First-principles data

Task: estimate the r²SCAN result for an O atom (of a hydroxyl; neighbours Zn at 2.04 Å (which has 5 O), Ga at 2.06 Å (5 O), Zn at 2.15 Å (6 O); H at 0.972 Å; 0.97 Å from the defect) at interstitial H (charge -1; as a hydroxyl; nearest metals Zn at 2.5 Å, Zn at 2.6 Å, Ga at 2.7 Å, Zn at 2.8 Å and Ga at 3.2 Å) in amorphous InGaZnO4 quenched at 3 K/ps (remark: not checked against measurements; a learned potential made the glass; metals trap two of the electrons, and in HSE06 such forms are almost never as stable as charge +1; includes a lasting rearrangement of the glass; without the cell's charged background, about 0.2 eV higher per unit of positive charge; with the core hole its sign may differ).
Answer: initial-state chemical shift of the O 1s binding energy from its mean in the defect-free film 0.72 eV and change in the atom's initial-state O 1s binding energy on introducing the defect 0.41 eV

Task: estimate the r²SCAN result for an O atom (bonded to 2 In and 2 Zn; 3.45 Å from the defect) at interstitial H (charge +1; as a hydroxyl; nearest metals In at 2.5 Å, In at 2.7 Å, In at 2.7 Å, Zn at 2.8 Å and Zn at 3.0 Å) in amorphous multicomponent oxide with In, Ga and Zn cations in a mole ratio of 5:1:6 (remark: not checked against measurements; a learned potential made the glass; without the cell's charged background, about 0.2 eV higher per unit of positive charge; with the core hole its sign may differ).
Answer: initial-state chemical shift of the O 1s binding energy from its mean in the defect-free film -0.34 eV and change in the atom's initial-state O 1s binding energy on introducing the defect -0.20 eV

Task: estimate the r²SCAN result for an O atom (bonded to 1 Ga and 2 Zn; 2.64 Å from the defect) at interstitial H (charge +1; as a hydroxyl; nearest metals Zn at 2.5 Å, Zn at 2.5 Å, In at 2.5 Å, Ga at 2.8 Å and Ga at 2.8 Å) in amorphous multicomponent oxide with In, Ga and Zn cations in a mole ratio of 4:2:3 (remark: not checked against measurements; a learned potential made the glass; without the cell's charged background, about 0.2 eV higher per unit of positive charge; with the core hole its sign may differ).
Answer: initial-state chemical shift of the O 1s binding energy from its mean in the defect-free film 0.10 eV and change in the atom's initial-state O 1s binding energy on introducing the defect 0.05 eV

Task: estimate the r²SCAN result for an O atom (bonded to 1 In and 2 Ga; 3.37 Å from the defect) at an O vacancy (charge +2; the missing O was bonded to 1 In, 1 Ga and 2 Zn; nearest metals Zn at 1.9 Å, In at 2.4 Å, Zn at 2.8 Å, Ga at 2.8 Å and Ga at 3.6 Å) in amorphous In-Ga-Zn oxide (In:Ga:Zn = 2:1:1) (remark: not checked against measurements; a learned potential made the glass; includes a lasting rearrangement of the glass; without the cell's charged background, about 0.2 eV higher per unit of positive charge; with the core hole its sign may differ).
Answer: initial-state chemical shift of the O 1s binding energy from its mean in the defect-free film 0.57 eV and change in the atom's initial-state O 1s binding energy on introducing the defect -0.06 eV

Task: estimate the r²SCAN result for an O atom (bonded to 2 In, 1 Ga and 1 Zn; 3.96 Å from the defect) at interstitial H (charge -1; as H on metal; nearest metals In at 1.8 Å, In at 2.1 Å, Ga at 2.9 Å, In at 3.6 Å and In at 3.7 Å) in amorphous In-Ga-Zn oxide (In:Ga:Zn = 10:1:1) (remark: not checked against measurements; a learned potential made the glass; usually not the lowest form at this charge; without the cell's charged background, about 0.2 eV higher per unit of positive charge; with the core hole its sign may differ).
Answer: initial-state chemical shift of the O 1s binding energy from its mean in the defect-free film 0.12 eV and change in the atom's initial-state O 1s binding energy on introducing the defect -0.08 eV

Task: estimate the r²SCAN result for an O atom (bonded to 2 In and 2 Zn; 3.58 Å from the defect) at an O vacancy (charge 0; the missing O was bonded to 1 In and 3 Zn; nearest metals Zn at 1.7 Å, In at 1.9 Å, Zn at 1.9 Å, Zn at 2.2 Å and Zn at 3.0 Å) in amorphous ternary oxide containing indium and zinc in a mole ratio of 1 to 3 (remark: not checked against measurements; a learned potential made the glass; it may ionize in a larger cell; with the core hole its sign may differ).
Answer: initial-state chemical shift of the O 1s binding energy from its mean in the defect-free film 0.43 eV and change in the atom's initial-state O 1s binding energy on introducing the defect -0.06 eV

Task: estimate the r²SCAN result for an O atom (bonded to 1 Ga and 2 Zn; 2.88 Å from the defect) at an O vacancy holding one H (charge +1; as H on metal; the missing O was bonded to 1 In, 1 Ga and 2 Zn; nearest metals Zn at 1.9 Å, Ga at 1.9 Å, In at 2.2 Å, Zn at 2.4 Å and In at 3.4 Å) in amorphous multicomponent oxide with In, Ga and Zn cations in a mole ratio of 1:1:2 (remark: not checked against measurements; a learned potential made the glass; without the cell's charged background, about 0.2 eV higher per unit of positive charge; with the core hole its sign may differ).
Answer: initial-state chemical shift of the O 1s binding energy from its mean in the defect-free film -0.21 eV and change in the atom's initial-state O 1s binding energy on introducing the defect 0.13 eV

Q: What does r²SCAN give for an O atom (bonded to 1 In and 3 Zn; to 4 Zn without the defect; 3.00 Å from the defect) at interstitial H (charge -1; as a hydroxyl; nearest metals Zn at 2.4 Å, Zn at 2.5 Å, Zn at 2.5 Å, Zn at 2.6 Å and Zn at 2.7 Å) in amorphous ternary oxide containing indium and zinc in a mole ratio of 1 to 5 (remark: not checked against measurements; a learned potential made the glass; metals trap two of the electrons, and in HSE06 such forms are almost never as stable as charge +1; includes a lasting rearrangement of the glass; without the cell's charged background, about 0.2 eV higher per unit of positive charge; with the core hole its sign may differ)?
A: The initial-state chemical shift of the O 1s binding energy from its mean in the defect-free film is 0.24 eV and the change in the atom's initial-state O 1s binding energy on introducing the defect is 0.06 eV.

Q: What does r²SCAN give for an O atom (bonded to 2 Ga and 1 Zn; 2.97 Å from the defect) at interstitial H (charge -1; as H on metal; nearest metals Zn at 1.7 Å, Zn at 2.1 Å, Ga at 2.5 Å, In at 3.2 Å and Zn at 3.4 Å) in amorphous In-Ga-Zn oxide (In:Ga:Zn = 1:3:2) (remark: not checked against measurements; a learned potential made the glass; usually not the lowest form at this charge; without the cell's charged background, about 0.2 eV higher per unit of positive charge; with the core hole its sign may differ)?
A: The initial-state chemical shift of the O 1s binding energy from its mean in the defect-free film is -0.36 eV and the change in the atom's initial-state O 1s binding energy on introducing the defect is -0.14 eV.

Task: estimate the r²SCAN result for an O atom (bonded to 4 In; 3.92 Å from the defect) at interstitial H (charge +1; as a hydroxyl; nearest metals In at 2.4 Å, In at 2.4 Å, In at 2.8 Å, In at 2.9 Å and In at 3.3 Å) in In2O3 with an amorphous structure (remark: not checked against measurements; a learned potential made the glass; without the cell's charged background, about 0.2 eV higher per unit of positive charge; with the core hole its sign may differ).
Answer: initial-state chemical shift of the O 1s binding energy from its mean in the defect-free film 0.32 eV and change in the atom's initial-state O 1s binding energy on introducing the defect 0.10 eV

Q: What does r²SCAN give for an O atom (of a hydroxyl; neighbours Zn at 2.03 Å (which has 5 O), In at 2.18 Å (6 O), In at 2.36 Å (6 O); H at 1.000 Å; 1.0 Å from the defect) at interstitial H (charge -1; as a hydroxyl; nearest metals Zn at 2.5 Å, In at 2.6 Å, In at 2.8 Å, In at 2.9 Å and In at 2.9 Å) in amorphous ternary oxide containing indium and zinc in a mole ratio of 5 to 1 (remark: not checked against measurements; a learned potential made the glass; it may ionize in a larger cell; metals trap two of the electrons, and in HSE06 such forms are almost never as stable as charge +1; includes a lasting rearrangement of the glass; without the cell's charged background, about 0.2 eV higher per unit of positive charge; with the core hole its sign may differ)?
A: The initial-state chemical shift of the O 1s binding energy from its mean in the defect-free film is 0.24 eV and the change in the atom's initial-state O 1s binding energy on introducing the defect is 0.36 eV.

Task: estimate the r²SCAN result for an O atom (neighbours Ga at 1.90 Å (which has 4 O), Zn at 1.96 Å (3 O), Zn at 2.03 Å (5 O), Zn at 2.07 Å (3 O); 2.93 Å from the defect) at an O vacancy (charge 0; the missing O was bonded to 1 Ga and 3 Zn; nearest metals Ga at 1.6 Å, Zn at 1.6 Å, Zn at 1.9 Å, Zn at 2.5 Å and Zn at 3.3 Å) in amorphous In-Ga-Zn oxide (In:Ga:Zn = 1:3:6) (remark: not checked against measurements; a learned potential made the glass; with the core hole its sign may differ).
Answer: initial-state chemical shift of the O 1s binding energy from its mean in the defect-free film 0.43 eV and change in the atom's initial-state O 1s binding energy on introducing the defect 0.24 eV

Task: estimate the r²SCAN result for an O atom (bonded to 2 In, 1 Ga and 1 Zn; to 1 In, 1 Ga and 1 Zn without the defect; 2.41 Å from the defect) at interstitial H (charge -1; as a hydroxyl; nearest metals Zn at 2.2 Å, In at 2.5 Å, In at 2.6 Å, Ga at 2.7 Å and Zn at 2.7 Å) in amorphous multicomponent oxide with In, Ga and Zn cations in a mole ratio of 2:2:1 (remark: not checked against measurements; a learned potential made the glass; metals trap two of the electrons, and in HSE06 such forms are almost never as stable as charge +1; includes a lasting rearrangement of the glass; without the cell's charged background, about 0.2 eV higher per unit of positive charge; with the core hole its sign may differ).
Answer: initial-state chemical shift of the O 1s binding energy from its mean in the defect-free film 0.55 eV and change in the atom's initial-state O 1s binding energy on introducing the defect 0.16 eV

Task: estimate the r²SCAN result for an O atom (bonded to 1 In and 2 Ga; 3.65 Å from the defect) at interstitial H (charge -1; as a hydroxyl; nearest metals Ga at 2.4 Å, Zn at 2.6 Å, In at 2.8 Å, In at 2.9 Å and Ga at 3.2 Å) in amorphous multicomponent oxide with In, Ga and Zn cations in a mole ratio of 1:4:1 (remark: not checked against measurements; a learned potential made the glass; metals trap two of the electrons, and in HSE06 such forms are almost never as stable as charge +1; without the cell's charged background, about 0.2 eV higher per unit of positive charge; with the core hole its sign may differ).
Answer: initial-state chemical shift of the O 1s binding energy from its mean in the defect-free film -0.42 eV and change in the atom's initial-state O 1s binding energy on introducing the defect 0.12 eV

Task: estimate the r²SCAN result for an O atom (of a hydroxyl; neighbours In at 2.18 Å (which has 6 O), In at 2.21 Å (5 O), In at 2.24 Å (6 O); H at 0.988 Å; 0.99 Å from the defect) at interstitial H (charge +1; as a hydroxyl; nearest metals In at 2.5 Å, In at 2.6 Å, In at 2.8 Å, In at 2.9 Å and In at 2.9 Å) in amorphous ternary oxide containing indium and gallium in a mole ratio of 3 to 1 (remark: not checked against measurements; a learned potential made the glass; without the cell's charged background, about 0.2 eV higher per unit of positive charge; with the core hole its sign may differ).
Answer: initial-state chemical shift of the O 1s binding energy from its mean in the defect-free film 1.20 eV and change in the atom's initial-state O 1s binding energy on introducing the defect 1.76 eV

Q: What does r²SCAN give for an O atom (bonded to 3 Ga; 3.56 Å from the defect) at interstitial H (charge -1; as H on metal; nearest metals Ga at 1.6 Å, Zn at 2.1 Å, Ga at 2.7 Å, Ga at 3.1 Å and Ga at 3.2 Å) in amorphous multicomponent oxide with In, Ga and Zn cations in a mole ratio of 1:2:1 (remark: not checked against measurements; a learned potential made the glass; usually not the lowest form at this charge; includes a lasting rearrangement of the glass; without the cell's charged background, about 0.2 eV higher per unit of positive charge; with the core hole its sign may differ)?
A: The initial-state chemical shift of the O 1s binding energy from its mean in the defect-free film is -0.07 eV and the change in the atom's initial-state O 1s binding energy on introducing the defect is 0.06 eV.

Q: What does r²SCAN give for an O atom (bonded to 1 Ga and 3 Zn; 3.14 Å from the defect) at an O vacancy (charge 0; the missing O was bonded to 1 Ga and 3 Zn; nearest metals Zn at 1.5 Å, Ga at 1.6 Å, Zn at 2.2 Å, Zn at 2.6 Å and Zn at 2.8 Å) in amorphous multicomponent oxide with In, Ga and Zn cations in a mole ratio of 1:1:4 (remark: not checked against measurements; a learned potential made the glass; includes a lasting rearrangement of the glass; with the core hole its sign may differ)?
A: The initial-state chemical shift of the O 1s binding energy from its mean in the defect-free film is 0.05 eV and the change in the atom's initial-state O 1s binding energy on introducing the defect is -0.15 eV.

Task: estimate the r²SCAN result for an O atom (bonded to 1 Ga and 3 Zn; 3.48 Å from the defect) at interstitial H (charge +1; as a hydroxyl; nearest metals Ga at 2.4 Å, Ga at 2.6 Å, Zn at 2.6 Å, Zn at 2.6 Å and Zn at 2.6 Å) in amorphous ternary oxide containing gallium and zinc in a mole ratio of 1 to 1 (remark: not checked against measurements; a learned potential made the glass; includes a lasting rearrangement of the glass; without the cell's charged background, about 0.2 eV higher per unit of positive charge; with the core hole its sign may differ).
Answer: initial-state chemical shift of the O 1s binding energy from its mean in the defect-free film 0.57 eV and change in the atom's initial-state O 1s binding energy on introducing the defect 0.27 eV

Task: estimate the r²SCAN result for an O atom (bonded to 3 In and 1 Ga; 3.30 Å from the defect) at an O vacancy (charge +2; the missing O was bonded to 2 In and 2 Zn; nearest metals In at 2.2 Å, In at 2.3 Å, Zn at 2.4 Å, Zn at 2.8 Å and Zn at 3.0 Å) in amorphous multicomponent oxide with In, Ga and Zn cations in a mole ratio of 3:1:1 (remark: not checked against measurements; a learned potential made the glass; without the cell's charged background, about 0.2 eV higher per unit of positive charge; with the core hole its sign may differ).
Answer: initial-state chemical shift of the O 1s binding energy from its mean in the defect-free film 0.34 eV and change in the atom's initial-state O 1s binding energy on introducing the defect 0.19 eV

Q: What does r²SCAN give for an O atom (neighbours In at 1.99 Å (which has 5 O), In at 2.04 Å (6 O), In at 2.11 Å (6 O)) in amorphous multicomponent oxide with In, Ga and Zn cations in a mole ratio of 5:1:3 (undefected host, quenched structure no. 4) (remark: not checked against measurements; a learned potential made the glass)?
A: The initial-state chemical shift of the O 1s binding energy from its mean in the defect-free film is -0.33 eV.

Q: What does r²SCAN give for an O atom (bonded to 3 Ga; 2.57 Å from the defect) at interstitial H (charge -1; as H on metal; nearest metals Ga at 1.6 Å, Ga at 1.7 Å, Ga at 2.5 Å, Ga at 2.6 Å and Ga at 3.2 Å) in Ga2O3 with an amorphous structure (remark: not checked against measurements; a learned potential made the glass; usually not the lowest form at this charge; without the cell's charged background, about 0.2 eV higher per unit of positive charge; with the core hole its sign may differ)?
A: The initial-state chemical shift of the O 1s binding energy from its mean in the defect-free film is 0.09 eV and the change in the atom's initial-state O 1s binding energy on introducing the defect is -0.24 eV.

Task: estimate the r²SCAN result for an O atom (bonded to 3 Ga; 3.54 Å from the defect) at an O vacancy holding one H (charge +1; as H on metal; the missing O was bonded to 3 Ga; nearest metals Ga at 1.8 Å, Ga at 2.2 Å, Ga at 2.4 Å, Ga at 3.3 Å and Ga at 3.5 Å) in amorphous Ga-Zn oxide (Ga:Zn = 5:1) (remark: not checked against measurements; a learned potential made the glass; without the cell's charged background, about 0.2 eV higher per unit of positive charge; with the core hole its sign may differ).
Answer: initial-state chemical shift of the O 1s binding energy from its mean in the defect-free film 0.40 eV and change in the atom's initial-state O 1s binding energy on introducing the defect 0.04 eV